| Formula | System | Theory | Force on O at 42.37 fs (positive back toward the surface) [eV/Å] | Force on O at 53.25 fs (positive back toward the surface) [eV/Å] | Force on O at 67.79 fs (positive back toward the surface) [eV/Å] | Force on O at 83.99 fs (positive back toward the surface) [eV/Å] |
|---|---|---|---|---|---|---|
| monoclinic HfO₂(001), bare and reconstructed | recoil ejection of O from the surface, outward normal impulse on the oxygen atom, bound to the surface via 3 hafnium neighbors and recessed 1.59 Å from the highest atom, recoil energy 12.32 eV, one trajectory in a 1.06 nm² cell at 0 K | r2SCAN molecular dynamics | 1.63 | 1.02 | 0.58 | 0.30 |